Crystal; Symmetry; Case; Theory; Remark; Result
Si(OEt)4 adsorbed on β-Si3N4(0001) with 6.0 F and 6.0 NH per nm²; -; coverage 0.67 per nm², intact; ωB97M-V//r2SCAN+rVV10; not checked against measurements; binding energy to the surface (negative if bound) -0.91 eV
InGaZnO4 quenched into the amorphous state at 270 K ps⁻¹; -; "In atom (bonded to 6 O; 2.74 Å from the defect) at interstitial H (charge -1; as a hydroxyl; nearest metals Zn at 2.3 Å, In at 2.5 Å, In at 2.6 Å, In at 2.7 Å and In at 2.9 Å)"; LAK on r2SCAN geometries; "such values missed their lab check, which had only other elements; a learned potential made the glass; metals trap two of the electrons, and in HSE06 such forms are almost never as stable as charge +1"; ¹¹⁵In C_Q -288 MHz
amorphous phase of In-Ga-Zn-O with 1:4:1 cation stoichiometry; -; "O vacancy holding one H (charge 0; as H on metal; the missing O was bonded to 2 Ga and 1 Zn; nearest metals Ga at 1.7 Å, Ga at 2.0 Å, Zn at 2.2 Å, Ga at 3.3 Å and Ga at 3.3 Å)"; HSE06 hybrid DFT; "not checked against measurements; a learned potential made the glass; it may ionize in a larger cell"; energy relative to the average of the states with one more and one fewer electron (positive means this form is never stable) 0.86 eV
α-cristobalite SiO2(101) (Si-H coverage 4.9 nm⁻²); -; butanethiol adsorbed, simulation cell cross-section 1.63 nm²; ωB97M-V//r2SCAN+rVV10; not checked against measurements; E_ads of the molecule (negative = bound) -0.47 eV
interstitial F at the coincidence interface of Si-terminated CoSi2(111) with Ta-terminated WC-type TaN(0001); -; one solute atom per 0.86 nm², matched at 7:12 surface cells, rotated by 10.9°, TaN strained by -2.2% and -2.2%; RPBE; "not checked against measurements; an idealized interface, with no sites tried inside the TaN"; ΔE_seg for the preferred segregation site, vs an interstitial site in bulk CoSi2 (<0 = bound) -1.90 eV
a-HfO2 (6.7 OH/nm²); -; "reaction [C4H4N]* + HfCl4 → Cl* + [C4H4N]HfCl3 at a full inhibitor layer of pyrrole (bound by pyrrole + OH* → C4H4N* + H2O; 3.3 per nm²), simulation cell cross-section 1.19 nm²"; optB88-vdW//r2SCAN+rVV10; "not checked against measurements; one patch of a glass that a learned potential made; other bonds change too"; reaction energy from the separated reactants to the separated products 0.06 eV
dissociation of adsorbed TiNBr into adsorbed TiBr and adsorbed N on the N/Ti-terminated (100) surface of TiN; -; -; r2SCAN+rVV10//rev-vdW-DF2; "the same calculation in rev-vdW-DF2 missed its lab check; the saddle has no imaginary mode on a rigid slab"; activation barrier relative to the adsorbed reactant 3.30 eV
SiHOCH3(a) → SiOCH3(a) + H(a) on the Si-terminated (10-12) face of NbSi2; -; -; harmonic transition-state theory on optB88-vdW//rev-vdW-DF2; "the same calculation in rev-vdW-DF2 missed its lab check on barriers; the surface itself rearranges"; "log₁₀ of the forward rate constant kf (s⁻¹) at 200 °C 11.6; log₁₀ of the forward rate constant kf (s⁻¹) at 300 °C 11.9; log₁₀ of the forward rate constant kf (s⁻¹) at 400 °C 12.2"
*CH2CH → *CH2C + *H over Pt(111); -; -; rev-vdW-DF2; -; "TS C···H distance (bond cleavage) 1.41 Å; abs(ν_imag) at the TS, rigid slab 564 cm⁻¹; net adsorbate charge at the transition state from Bader analysis -0.07 e; ZPE difference between transition state and initial state -0.11 eV"
NH2/OH/NH-terminated amorphous Si2N2O (1.7, 3.4 and 3.4 groups/nm², respectively); -; reaction N-H* + RuO4 → N-RuO3(OH)*, simulation cell cross-section 1.18 nm²; r2SCAN+rVV10; "not checked against measurements; its edge-sharing tetrahedra may be unusually reactive; one patch of a glass that a learned potential made; the slab has a lower form"; reaction energy before product desorption, relative to the separated reactants 0.30 eV
bare, unpassivated (-111) surface of the monoclinic polymorph of ZrO2; -; "O atom (bonded to C, and to Zr of the surface; accepting an H bond from O) of intact adsorbed hexafluoroacetylacetone (enol), adsorbed at an areal density of 0.75/nm²"; r2SCAN ΔSCF on r2SCAN+rVV10 geometries; "its lab check passed, but had no case like this; at best metastable, as a reacted form is lower"; "binding energy Eb of the oxygen 1s level with respect to the vacuum level of the surface without adsorbates (calibrated to one measured line) 536.48 eV; O 1s binding energy shift relative to the substrate peak 1.33 eV; initial-state contribution to the O 1s core-level shift relative to the substrate peak 0.35 eV; core-hole screening contribution to the O 1s BE shift relative to the substrate signal 0.98 eV"
β-Ga2O3; C2/m; Sr on Ga's site, charge -1, on the Ga site with 6 O at 1.94 to 2.07 Å; r2SCAN meta-GGA; such values missed their lab check, which had only other elements; "initial-state contribution to the Ga 2p XPS binding-energy shift from the pristine crystal, averaged over 2 atoms 3.1 Å from the defect centre -0.48 eV; initial-state contribution to the Ga 2p XPS binding-energy shift from the pristine crystal, averaged over 2 atoms 3.2 Å from the defect centre -0.33 eV; mean Ga 2p BE shift vs. defect-free bulk in the initial-state approximation (2 atoms 3.3 Å from the defect centre, lower-valued of 2 groups at this distance) -0.42 eV; initial-state Ga 2p core-level binding energy shift relative to the pristine crystal for an atom 3.3 Å from the defect center (higher value of 2 inequivalent site types at that distance) -0.32 eV; initial-state Ga 2p core-level binding energy shift relative to the pristine crystal for an atom 3.4 Å from the defect center -0.49 eV"